{"compound": "Li7TaO6", "space_group": "R3", "system": "N_O (6-fold site), 8.33% N substitution", "method": "GGA-PBE", "total magnetization of the cell [Bohr magnetons]": 1, "largest local magnetic moment (spin contribution) [Bohr magnetons]": 0.668}
{"compound": "NaCl-type SrO", "system": "Ag_Sr, 25% Ag substitution", "method": "LDA", "remark": "doubtful", "total magnetization of the cell [Bohr magnetons]": 0.092, "largest local magnetic moment (spin contribution) [Bohr magnetons]": 0.028}
{"compound": "ScAl5N6", "space_group": "R3", "system": "neutral V_N (site 1 of 4), cell size N_atoms = 24", "method": "rev-vdW-DF2", "remark": "doubtful: the moment doesn't fit the electron count, so bands are partly filled on this k-mesh", "total magnetization of the cell [Bohr magnetons]": 0.872, "largest local magnetic moment (spin contribution) [Bohr magnetons]": 0.048}
{"compound": "InAlO3", "space_group": "R3c", "system": "Zn_Al, 1 out of 8", "method": "PBE+D3", "total magnetization of the cell [Bohr magnetons]": 1, "largest local magnetic moment (spin contribution) [Bohr magnetons]": 0.104}